{"formula": "a single Rh adatom on monolayer 1T-PtS2", "xc": "r2SCAN+rVV10", "distance to the closest S atom at the energetically most favorable site [angstrom]": 2.15, "adatom z coordinate at its ground-state site, with the clean surface's topmost atom at z = 0 [angstrom]": 1.07, "Bader charge at the lowest-energy site [e]": 0.33, "adatom spin moment magnitude (Hirshfeld) at the preferred adsorption site [μ_B]": 0.52}